DFT results

Within DFT-HSE06, a vacancy of Ga next to interstitial H in zinc-blende GaP [F-43m] (charge -1, spin 1/2, about Cs symmetry, nucleus: P with 4 Ga at 2.36 to 2.38 Å, 3.82 Å from the atom with the most spin, mean of 2 alike) is found to have an atomic spin population (Voronoi partitioning) of 0.044 electrons, a s contribution to the site's PAW-sphere spin magnetisation of 0.003 electrons and a p-projected spin magnetization within the atom's PAW sphere of 0.026 electrons.

Within RPBE ΔSCF on r²SCAN+rVV10 geometries, an F atom (in F5W; bonded to W; F-W 1.88 Å) of the adsorbed product of the step WF6 → WF5* + F* on bare (111)-oriented aluminum surface (coverage 0.91 per nm²) (remark: its lab check passed, but had no case like this; the product may have lower forms) is found to have a F 1s core-level binding energy relative to EF (calibrated against one experimental peak) of 683.87 eV.

Within DFT-r2SCAN, tetragonal P42/nmc Hf₀.₅Zr₀.₅O₂ with Sr and Ta substituting 6.25% and 12.5% of the cations, respectively (stress-free, one quasi-random Hf13Zr13Ta4Sr2O64 cell) (remark: not checked against measurements; the tetragonal cell is distorted, and is tetragonal only on average) is found to have a pseudocubic short-axis length of 5.117 Å, an intermediate pseudocubic lattice constant of 5.133 Å and a pseudocubic long-axis length of 5.170 Å.

An O atom (bonded to 3 In at 2.03 to 2.08 Å) in amorphous indium gallium zinc oxide with an atomic ratio of In:Ga:Zn = 2:1:3 (defect-free, quenched sample 4) was studied in r²SCAN with semicore states (remark: such values missed their lab check; a learned potential made the glass), where its ¹⁷O quadrupole coupling constant (C_Q) equals 4.63 MHz.

Within DFT-r2SCAN, a complex of a fluorine substitutional on oxygen and hydrogen at an interstitial site in wurtzite beryllia [P6₃mc] (charge 0, Cs symmetry) is found to have an average H–Be bond length over 2 bonds to the defect H of 1.379 Å, an average F–Be bond length over 2 bonds to the defect F of 1.561 Å and a total magnetic moment (spin contribution) of 0 μ_B.

A complex of a magnesium substitutional on indium and a nitrogen substitutional on oxygen in bixbyite indium(III) oxide (charge +1, spin 1/2, on the In site with 6 O at a mean 2.19 Å, about C1 symmetry, nucleus: O with 1 Mg at 2.03 Å and 3 In at 2.13 to 2.23 Å, 3.16 Å from the atom with the most spin) was studied in r²SCAN on HSE06 geometries, where its quadrupolar coupling constant χ of oxygen-17 equals 3.32 MHz and its atomic spin population (Voronoi partitioning) equals 0.023 electrons.

A complex of an oxygen substitutional on arsenic and an arsenic-site vacancy in cubic gallium(III) arsenide (net spin 1 μB at charge +1 and 0 μB at charge 0, in a metastable form at charge +1) was studied in DD-r²SCAN (remark: one charge is never the lowest (negative U)), where its donor level (1+/0) above Ev equals 0.39 eV and its donor level (1+/0) below Ec equals 0.95 eV.

the reaction Al(CH₃)₃* + CuI* → Al(CH₃)₃I* + Cu* on Al/Cu-terminated η2-CuAl(001) (axes b < c < a) was studied in rev-vdW-DF2 (remark: this method puts whole depositions too far uphill), where its reaction energy for separately adsorbed reactants and products equals 0.74 eV.

Within r²SCAN+rVV10, the reaction GeH2(g) + Cl* → GeH2Cl* (insertion in a surface bond) at a surface Si atom on Cl-Si(111) surface (1.15 nm² cell) (remark: the saddle covers only part of the step; the saddle may be that of another motion) is found to have a ZPE(TS) − ZPE(adsorbed reactants) of 0.05 eV and a zero-point energy of the transition state relative to that of the isolated reactants of 0.11 eV.

Within LAK on r²SCAN geometries, an O atom (bonded to 1 In and 2 Ga; 3.13 Å from the defect) at interstitial H (charge +1; as a hydroxyl; nearest metals In at 2.5 Å, Ga at 2.5 Å, Zn at 2.9 Å, In at 2.9 Å and In at 3.1 Å) in amorphous indium gallium zinc oxide with an atomic ratio of In:Ga:Zn = 5:1:3 (remark: such values missed their lab check; a learned potential made the glass; includes a lasting rearrangement of the glass) is found to have a ¹⁷O quadrupole coupling constant (C_Q) of 4.89 MHz.

Iron at an interstitial site in wurtzite gallium(III) nitride (net spin 5 μB at charge +3 and 4 μB at charge +2) was studied in DD-r²SCAN (remark: such values missed their lab check), where its relaxation energy in charge state +3, from the equilibrium geometry of charge state +2 equals 0.56 eV, its Huang–Rhys S of the final charge state +3 after a vertical transition at the geometry of charge state +2 equals 14, its effective phonon energy at charge +3, +3/+2 configuration coordinate equals 33 meV, its relaxation energy in charge state +2, from the equilibrium geometry of charge state +3 equals 0.54 eV, its Huang–Rhys S of the final charge state +2 after a vertical transition at the geometry of charge state +3 equals 13 and its effective phonon energy at charge +2, +3/+2 configuration coordinate equals 33 meV.

P_Ru in a-Ru₇₀Ta₃₀ (mean over sites) was studied in PBEsol on r²SCAN geometries (remark: not checked against measurements; a learned potential made the glass), where its E_sub with μ_P and μ_Ru set to the bulk elements equals -1.52 eV.